CaGa2Ge2 in P-3m1 | r²SCAN | germanium 4p occupation number per atom 3.3 | occupied Ge 4p band centre relative to E<sub>F</sub> -2.96 eV